Simulation summary

* α-Al2O3, N interstitial (N_i), spin-polarized, total moment 1 μB at charge state 0 and 0 μB at charge state -1, not the lowest-energy structure but a metastable one at charge state -1: HISS (remark: such values missed their lab check) vertical emission energy for radiative electron capture at charge state 0 3.16 eV, vertical photoionization energy for electron emission from charge state -1 6.64 eV, vertical emission energy for radiative hole capture at charge state -1 2.81 eV, vertical hole photoionization energy of the defect in charge state 0 6.28 eV